Calculated properties

HSE06 gives the B(Ga)-Cd(Ga) associate in GaN (charge 0, spin 1/2, about C1 symmetry, nucleus: Ga with 4 N at 1.91 to 2.04 Å, 2.04 Å from the atom with the most spin) (remark: the isotropic part lacks core polarization) a smallest-magnitude principal value of the ⁶⁹Ga hyperfine tensor of -75.1 MHz, a ⁶⁹Ga principal hyperfine coupling constant (second largest in magnitude) of -78.4 MHz and a largest-magnitude principal value of the ⁶⁹Ga hyperfine tensor of -81.9 MHz.